First-principles data

| Compound | Space group | Theory | Remark | Result |
|---|---|---|---|---|
| Mn2Te3O8 | C2/c | r2SCAN+U | - | band gap pressure coefficient -107 meV/GPa; calculated volumetric deformation potential of the energy gap 4.64 eV; log-log slope of magnetic moment versus volume 0.06; bulk modulus under hydrostatic loading 43.5 GPa |
| ordered CaTe₀.₇₅S₀.₂₅ | P2/c | r2SCAN+rVV10 | - | band gap pressure coefficient -62.6 meV/GPa; calculated volumetric deformation potential of the energy gap 2.85 eV; calculated logarithmic volume derivative of the minimum direct bandgap 2.85 eV; bulk modulus under hydrostatic loading 45.5 GPa |
| La4Cu6MnS10 | P-1 | r2SCAN | - | band gap pressure coefficient -3.5 meV/GPa; calculated volumetric deformation potential of the energy gap 0.27 eV; calculated logarithmic volume derivative of the minimum direct bandgap -0.41 eV; log-log slope of magnetic moment versus volume 0.06; bulk modulus under hydrostatic loading 78.0 GPa |
| Ag4Ni3Sb2O10 | C2/m | r2SCAN+U | - | band gap pressure coefficient 12.1 meV/GPa; calculated volumetric deformation potential of the energy gap -1.47 eV; calculated logarithmic volume derivative of the minimum direct bandgap -1.47 eV; log-log slope of magnetic moment versus volume 0.01; bulk modulus under hydrostatic loading 122 GPa |
| barium gadolinium gold selenide BaGdAuSe₃ | Cmcm | r2SCAN+rVV10 | - | band gap pressure coefficient -22.0 meV/GPa; calculated volumetric deformation potential of the energy gap 1.15 eV; calculated logarithmic volume derivative of the minimum direct bandgap -1.03 eV; log-log slope of magnetic moment versus volume 0.01; bulk modulus under hydrostatic loading 52.4 GPa |
| neodymium oxytungstate | P2₁2₁2₁ | r2SCAN | 4f levels left out | band gap pressure coefficient 4.5 meV/GPa; calculated volumetric deformation potential of the energy gap -0.59 eV; calculated logarithmic volume derivative of the minimum direct bandgap -0.19 eV; bulk modulus under hydrostatic loading 133 GPa |
| C₁₈H₂₀CuN₄O₆ | P-1 | r2SCAN+rVV10 | - | band gap pressure coefficient -29.3 meV/GPa; calculated volumetric deformation potential of the energy gap 0.30 eV; calculated logarithmic volume derivative of the minimum direct bandgap 0.48 eV; bulk modulus under hydrostatic loading 10.2 GPa |
| NaGe₃P₃ | Pmc2₁ | r2SCAN | - | band gap pressure coefficient -53.3 meV/GPa; calculated volumetric deformation potential of the energy gap 1.61 eV; calculated logarithmic volume derivative of the minimum direct bandgap 0.85 eV; bulk modulus under hydrostatic loading 30.1 GPa |
| tricobalt tetrasulfide | Fd-3m | r2SCAN | - | band gap pressure coefficient -27.8 meV/GPa; calculated volumetric deformation potential of the energy gap 2.98 eV; calculated logarithmic volume derivative of the minimum direct bandgap 2.88 eV; log-log slope of magnetic moment versus volume 1.17; bulk modulus under hydrostatic loading 107 GPa |
| barium cobalt chloride Ba₂CoCl₆ | P2₁/c | r2SCAN+U+rVV10 | - | band gap pressure coefficient -31.6 meV/GPa; calculated volumetric deformation potential of the energy gap 1.27 eV; calculated logarithmic volume derivative of the minimum direct bandgap 1.21 eV; log-log slope of magnetic moment versus volume -0.01; bulk modulus under hydrostatic loading 40.1 GPa |
| MgFeO(BO₃) | Pnma | r2SCAN+U | - | band gap pressure coefficient 5.1 meV/GPa; calculated volumetric deformation potential of the energy gap -0.78 eV; calculated logarithmic volume derivative of the minimum direct bandgap -0.83 eV; log-log slope of magnetic moment versus volume 0.06; bulk modulus under hydrostatic loading 155 GPa |
| CsRb4I5 | R-3m | r2SCAN+rVV10 | - | band gap pressure coefficient 192 meV/GPa; calculated volumetric deformation potential of the energy gap -2.36 eV; calculated logarithmic volume derivative of the minimum direct bandgap -2.36 eV; bulk modulus under hydrostatic loading 12.3 GPa |